Calculated properties

- CF3⁺ + As(CF3) + 2e⁻ fragmentation channel of gas-phase As(CF3)2 under electron impact: CCSD(T)//ωB97X-D3(BJ) (remark: not checked against measurements) thermochemical threshold at 0 K 11.46 eV
- gas-phase DEA of Sc(tBu)Cl2 yielding ScCl2⁻ and a neutral tBu radical: ωB97M-V//ωB97X-D3(BJ) (remark: not checked against measurements) thermochemical threshold at 0 K 1.01 eV
- gas-phase dissociative ionization e⁻ + MgCp(NHMe) → Mg(NHMe)⁺ + Cp + 2 e⁻: CCSD(T)//ωB97X-D3(BJ) (remark: not checked against measurements) thermochemical threshold at 0 K 10.65 eV
- the gas-phase ion-pair formation e⁻ + AlCl2(iPr-amd) → AlCl2⁻ + iPr-amd⁺ (rearranged) + e⁻, iPr-amd: N,N'-diisopropylacetamidinato: r2SCAN-D4//ωB97X-D3(BJ) (remark: not checked against measurements) thermochemical threshold at 0 K 8.79 eV
- gas-phase dissociative ionization e⁻ + W(CO)5(thf) → W(CO)4(thf) + CO⁺ + 2 e⁻, thf: tetrahydrofuran: PBE0-D3(BJ)//ωB97X-D3(BJ) (remark: not checked against measurements) thermochemical threshold at 0 K 15.73 eV
- gas-phase ion-pair formation e⁻ + Co(vtms)(CO)(NO) → Co(vtms)(NO)⁻ + CO⁺ + e⁻, vtms: vinyltrimethylsilane: r2SCAN-D4//ωB97X-D3(BJ) (remark: not checked against measurements) thermochemical threshold at 0 K 14.97 eV
- gas-phase dissociative ionization e⁻ + Zr(NH2)2(NMe2) → Zr(NH2)2 + NMe2⁺ (rearranged) + 2 e⁻: ωB97M-V//ωB97X-D3(BJ) (remark: not checked against measurements; a ground state's spin is unsure; spin-contaminated) thermochemical threshold at 0 K 9.71 eV
- gas-phase dissociative ionization e⁻ + NbF5(PMe3) → NbF4(PMe3) + F⁺ + 2 e⁻: ωB97M-V//ωB97X-D3(BJ) (remark: not checked against measurements) thermochemical threshold at 0 K 22.75 eV
- gas-phase dissociative electron attachment e⁻ + AlMe2(hmds) → AlMe2 + hmds⁻, hmds: bis(trimethylsilyl)amido: PBE0-D3(BJ)//ωB97X-D3(BJ) (remark: not checked against measurements) thermochemical threshold at 0 K 2.25 eV
- gas-phase ion-pair formation e⁻ + Ti(NMe2)3(O2CH) → Ti(NMe2)3⁺ + O2CH⁻ + e⁻: B2GP-PLYP-D3(BJ)//ωB97X-D3(BJ) (remark: not checked against measurements) thermochemical threshold at 0 K 7.11 eV
- the gas-phase ion-pair formation e⁻ + SiF3(NEt2) → SiF2(NEt2)⁺ + F⁻ + e⁻: CCSD(T)//ωB97X-D3(BJ) (remark: not checked against measurements) thermochemical threshold at 0 K 10.60 eV
- gas-phase negative ion formation via e⁻ + AsCl2(NiPr2) → AsCl(NiPr2)⁻ + Cl: PBE0-D3(BJ)//ωB97X-D3(BJ) (remark: not checked against measurements) thermochemical threshold at 0 K 1.94 eV
- gas-phase dissociative electron attachment e⁻ + YCl3(PMe3) → YCl3⁻ + PMe3: PBE0-D3(BJ)//ωB97X-D3(BJ) (remark: not checked against measurements) thermochemical threshold at 0 K 0.01 eV
- gas-phase dissociative electron attachment e⁻ + CoCp(NH3) → Co(NH3) + Cp⁻: CCSD(T)//ωB97X-D3(BJ) (remark: not checked against measurements; some of this molecule's thresholds have a large triples correction; a ground state's spin is unsure) thermochemical threshold at 0 K 2.14 eV
- the gas-phase dissociative ionization e⁻ + SbMe2(NHtBu) → SbMe(NHtBu) + CH3⁺ + 2 e⁻: CCSD(T)//ωB97X-D3(BJ) (remark: not checked against measurements) thermochemical threshold at 0 K 12.25 eV
- the gas-phase ion-pair formation e⁻ + Ta(NEt)Cl3 → Ta(NEt)Cl2⁺ + Cl⁻ + e⁻: CCSD(T)//ωB97X-D3(BJ) (remark: not checked against measurements) thermochemical threshold at 0 K 9.12 eV